La$_{6}$GeBi$_{2}$ (Amm2) was studied in PBEsol, where its density of states within about 0.2 eV of the Fermi energy equals 1.140 states/eV per atom. HfCo$_{2}$NiSi$_{5}$ (P3m1) (+1.6% strain along the [0001] axis, no transverse cell relaxation) was studied in r²SCAN, where its average nearest-neighbor distance ⟨d$_{NN}$⟩ equals 2.321 Å, its minimum first-shell distance around Si equals 2.246 Å and its largest Si–ligand distance in the first coordination shell equals 2.937 Å.